First-principles data

Task: estimate the RPBE result for SnSiO4 (C2) (remark: doubtful).
Answer: reciprocal of the direction-averaged inverse hole effective mass 4.786 m_0

Task: estimate the optB86b-vdW result for a nanosheet of 2H-SnS2 (1 layer thick).
Answer: reciprocal of the direction-averaged inverse hole effective mass 0.460 m_0

Task: estimate the SCAN result for Zn4TeSeS2 (P-42m).
Answer: reciprocal of the direction-averaged inverse hole effective mass 0.297 m_0

Task: estimate the WC result for SrCa2AsBr3 (P4/mmm).
Answer: reciprocal of the direction-averaged inverse hole effective mass 0.324 m_0